{"formula": "tetragonal Cs8Mg32Sb3As21", "sg": "P4mm", "xc": "r2SCAN", "modulus of rigidity [GPa]": 20, "modulus of elasticity in tension [GPa]": 48}
{"formula": "orthorhombic In2P3N7", "sg": "Cmc21", "xc": "r2SCAN", "modulus of rigidity [GPa]": 57, "modulus of elasticity in tension [GPa]": 147}
{"formula": "rhombohedral InTaF6", "sg": "R-3m", "xc": "r2SCAN", "modulus of rigidity [GPa]": 6, "modulus of elasticity in tension [GPa]": 17}
{"formula": "Ti3SiB4", "sg": "P-6m2", "xc": "r2SCAN", "modulus of rigidity [GPa]": 190, "modulus of elasticity in tension [GPa]": 439}
{"formula": "MnNiAl2", "sg": "R-3m", "xc": "r2SCAN", "modulus of rigidity [GPa]": 63, "modulus of elasticity in tension [GPa]": 162}
{"formula": "monoclinic Zr2FeSi2", "sg": "C2/m", "xc": "r2SCAN", "modulus of rigidity [GPa]": 95, "modulus of elasticity in tension [GPa]": 235}
{"formula": "orthorhombic Zn2SnSiN4", "sg": "Pmn21", "xc": "r2SCAN", "modulus of rigidity [GPa]": 93, "modulus of elasticity in tension [GPa]": 237}
{"formula": "orthorhombic BaTbCuTeS2", "sg": "Pnma", "xc": "r2SCAN", "modulus of rigidity [GPa]": 33, "modulus of elasticity in tension [GPa]": 83}
{"formula": "monoclinic Ti7SnO16", "sg": "P21/m", "xc": "r2SCAN", "modulus of rigidity [GPa]": 59, "modulus of elasticity in tension [GPa]": 160}
{"formula": "orthorhombic Ag2AuGe", "sg": "Pmmn", "xc": "r2SCAN", "modulus of rigidity [GPa]": 16, "modulus of elasticity in tension [GPa]": 47}
{"formula": "rhombohedral Zn7In2Te9", "sg": "R3m", "xc": "r2SCAN", "modulus of rigidity [GPa]": 23, "modulus of elasticity in tension [GPa]": 58}
{"formula": "trigonal NaSrZnSiC6", "sg": "P-3m1", "xc": "r2SCAN", "modulus of rigidity [GPa]": 64, "modulus of elasticity in tension [GPa]": 155}
{"formula": "cubic Cu7Se4", "sg": "P-43m", "xc": "r2SCAN", "modulus of rigidity [GPa]": 15, "modulus of elasticity in tension [GPa]": 43}
{"formula": "Sb3O4F7", "sg": "P21/m", "xc": "r2SCAN+rVV10", "modulus of rigidity [GPa]": 31, "modulus of elasticity in tension [GPa]": 73}
{"formula": "tetragonal Ta3W2Sb", "sg": "P4/nmm", "xc": "r2SCAN+rVV10", "modulus of rigidity [GPa]": 41, "modulus of elasticity in tension [GPa]": 110}
{"formula": "Sc3W8N16", "sg": "R-3m", "xc": "r2SCAN", "modulus of rigidity [GPa]": 197, "modulus of elasticity in tension [GPa]": 489}